a free-standing (001) film of 6 cation layers cut from tetragonal (P42/nmc) HfO2 (indexed on a 3.6 × 3.6 × 5.2 Å cell, with 1 HF taken up on each face per 25 Å² cell) was studied in one-shot HSE06 on r2SCAN+rVV10 orbitals and geometries (remark: not checked against measurements; the film left that phase as it relaxed, and what it became depends on the search; the bare film is only metastable), where its integral adsorption energy per HF, starting from the uncovered film (negative for exothermic uptake) equals -2.610 eV. Within r2SCAN ΔSCF on r2SCAN+rVV10 geometries, a C atom (in C5H7CuO2; bonded to H and 2 C, and to 2 W of the surface) of the adsorbed product of the step Cu(acac)2 → Cu(acac)* + acac* on adsorbate-free W(110) (coverage 0.88 per nm²) (remark: its lab check passed, but had no case like this; the product may have lower forms) is found to have a BE(C 1s) relative to the Fermi edge with single-line experimental calibration of 284.40 eV. Within r2SCAN meta-GGA, a Ga vacancy near the interface of pseudomorphic Al0.25Ga0.75N on GaN(0001) (6.2 Å into the GaN from interface 1, the Ga face, (0001), of GaN against Al0.25Ga0.75N, at a site bonded to 4 N) (remark: one site in one model; one charge is only metastable; the defect moves or rebonds away from this site; the same calculation in HSE06 missed its lab check) is found to have a +4/+3 trap level above the GaN valence band edge of -0.40 eV. the CH<sub>3</sub>CH(CH<sub>2</sub>)CH<sub>3</sub> adlayer on the Al-terminated NiAl(100) surface (1.0 nm² cell) was studied in r2SCAN+rVV10//rev-vdW-DF2 (remark: not checked against measurements; a forced packing, past saturation), where its adsorbate formation energy averaged over the layer, 6.0 nm⁻², with chemical potentials set by CH<sub>4</sub>(g) and H<sub>2</sub>(g) equals 2.63 eV, its adsorbate formation energy averaged over the layer, 7.0 nm⁻², with chemical potentials set by CH<sub>4</sub>(g) and H<sub>2</sub>(g) equals 3.26 eV and its adsorbate formation energy averaged over the layer, 8.0 nm⁻², with chemical potentials set by CH<sub>4</sub>(g) and H<sub>2</sub>(g) equals 4.40 eV. Within r2SCAN meta-GGA, F on O's site in α-quartz GeO2 (P3121) (net spin 0 μB at charge +1 and 1 μB at charge 0) (remark: one charge is never the lowest (negative U); this method missed its lab check) is found to have an ε(0/+1) − E<sub>v</sub> of 3.69 eV and an E<sub>c</sub> − ε(0/+1) of 0.52 eV. an unsupported 6-cation-layer (010) slab cleaved from ferroelectric o-ZrO<sub>2</sub> (Pca21) (polar axis c, 2×1 cell, bare, doped with 1 Si for Zr per 54 Å² cell, dopants in the middle layers) was studied in r2SCAN+rVV10 (remark: not checked against measurements), where its average ECN of Si equals 4.9, its average Si–ligand distance in the first coordination shell equals 1.737 angstrom, its average Bader charge on the silicon atoms equals 3.21 e and its average change in bond vectors far from the dopants equals 0.16 angstrom. the gas-phase dissociative ionization e⁻ + TaCl4(OMe) → TaCl3(OMe)⁺ + Cl + 2 e⁻ was studied in CCSD(T)//ωB97X-D3(BJ) (remark: not checked against measurements), where its thermochemical onset at 0 K equals 10.30 eV. Within r2SCAN+rVV10, In_2 on F-terminated TiN(111), F filling every site of the next N layer (lowest flat-lying form) (remark: an idealized termination) is found to have a shortest intracluster In–In distance of 3.28 angstrom, a nearest-neighbour distance to surface F of 2.49 angstrom, an overall charge state of the cluster from Bader charge analysis of 0.76 e, a net spin magnetisation of the cluster by Hirshfeld partitioning of 1.1 μ_B and a cluster adhesion energy referenced to the unrelaxed gas-phase cluster in its supported shape (positive means bound) of 0.79 eV. Within HSE06 on r2SCAN geometries, a Zn atom (neighbours O at 1.95, 1.96 and 1.97 Å; nearest metal Ga at 2.68 Å; 4.86 Å from the defect) at an O vacancy holding one H (charge 0; as H on metal; the missing O was bonded to 1 Ga and 2 Zn; nearest metals Zn at 1.8 Å, Zn at 2.1 Å, Zn at 2.7 Å, Ga at 2.7 Å and Zn at 2.8 Å) in amorphous gallium zinc oxide with an atomic Ga:Zn ratio of 1:5 (remark: not checked against measurements; a learned potential made the glass; the isotropic part lacks core polarization; this form is never the stable one in HSE06) is found to have an isotropic value of the ⁶⁷Zn hyperfine A tensor of 269 MHz, a principal ⁶⁷Zn HFCC (smallest in magnitude) of 258 MHz, an intermediate-magnitude principal value of the ⁶⁷Zn hyperfine tensor of 259 MHz and a principal ⁶⁷Zn hyperfine coupling constant of largest magnitude of 290 MHz. One HF molecule in amorphous SiO2 of ordinary density, built by bond switching was studied in transition-state theory on r2SCAN+rVV10 (remark: not checked against measurements; the glass is a bond-switching model; uncertain by an order of magnitude or more; a real film may be far more permeable), where its log₁₀[P/(mol m⁻¹ s⁻¹ Pa⁻¹)] for the dilute gas at 200 °C, 5-cell median equals -14.7, its log₁₀[P/(mol m⁻¹ s⁻¹ Pa⁻¹)] for the dilute gas at 400 °C, 5-cell median equals -14.7 and its log₁₀[P/(mol m⁻¹ s⁻¹ Pa⁻¹)] for the dilute gas at 900 °C, 5-cell median equals -14.7. the cleavage of the Si–O bond by aqueous F⁻ in the Si(GeH<sub>3</sub>)<sub>3</sub>-OH cluster model of SiGe (3 further explicit waters, etchant at 1 mol/L, associative path) was studied in r2SCAN-D4/SMD//B3LYP-D4 (remark: this method missed its lab check), where its Gibbs free energy of the reactant complex relative to the separated reactants at 25 °C equals 12.3 kJ mol⁻¹, its activation free energy from the separated reactants to the first transition state (Si–F bond formation) at 25 °C equals 43.0 kJ mol⁻¹, its free energy of the adduct intermediate relative to the isolated reactants at 25 °C equals 29.0 kJ mol⁻¹, its ΔG(TS2, Si–O cleavage + 2 H transfers) vs. separated reactants at 25 °C equals 78.5 kJ mol⁻¹ and its free energy of the product complex with respect to the isolated reactants at 25 °C equals 77.0 kJ mol⁻¹. Within HSE06 hybrid DFT, substitutional nickel on the magnesium site (Ni<sub>Mg</sub>) in periclase (MgO) (in its lowest form at each charge) (remark: the supercell may bias an open shell's anisotropy; not checked against measurements) is found to have a thermodynamic transition level ε(+1/0) relative to the valence band maximum at a hydrostatic volumetric strain of -1.5% of 1.036 eV, a thermodynamic transition level ε(+1/0) relative to the valence band maximum at a hydrostatic volumetric strain of +1.5% of 0.993 eV, a (+1/0) transition level above the valence band maximum under -2% biaxial (001) in-plane strain, for the lowest-energy orientation of 1.098 eV, a (+1/0) transition level above the valence band maximum under +2% biaxial (001) in-plane strain, for the lowest-energy orientation of 0.999 eV, a CTL (+1/0) from the valence band edge at -1% strain, [110] uniaxial loading, most favourable orientation of 1.011 eV and a CTL (+1/0) from the valence band edge at +1% strain, [110] uniaxial loading, most favourable orientation of 0.970 eV.